| formula | space group | case | method | result | lab value |
|---|---|---|---|---|---|
| tetragonal BeSnSb₂ | I4̄2d | - | HSEsol | computed E_g (direct) 0.75 eV; mass per unit volume 5.67 g/cm^3; energy relative to the most stable decomposition products -28 meV atom⁻¹ | - |
| tetragonal MnFeAl₄ | P4/mmm | (110) surface plane | r²SCAN | work function 4.3 eV | - |
| tetragonal AgCd₂GaTe₄ | I4̄2m | - | HSE06 | computed E_gap 1.4 eV | - |
| cubic Ba₂ZnMoO₆ | Fm3̄m | - | AFQMC on cohesion (against r2SCAN) | ΔE_coh (AFQMC − DFT) -0.02 eV per atom | - |
| tetragonal Sr₃Ga₂O₆ | I4/mmm | - | AMSET (on r2SCAN's bands) | electron mobility in the cell 64.0 cm² V⁻¹ s⁻¹; hole mobility in the cell 11.6 cm² V⁻¹ s⁻¹ | - |
| rhombohedral AlSiP | R3m | - | diffusion Monte Carlo on cohesion (with LDA's fixed nodes) | diffusion Monte Carlo cohesive energy 4.31 eV per atom | - |
| rhombohedral Bi2Te3 | R-3m | - | r2SCAN+rVV10 | E_form -0.3 eV per atom | formation enthalpy = -77.4 kJ/mol, or -0.16 eV/atom (298 K) |
| tetragonal Ag₂BeGeSe₄ | I4̄ | - | AFQMC on cohesion (against r2SCAN) | ΔE_coh (AFQMC − DFT) 0.05 eV per atom | - |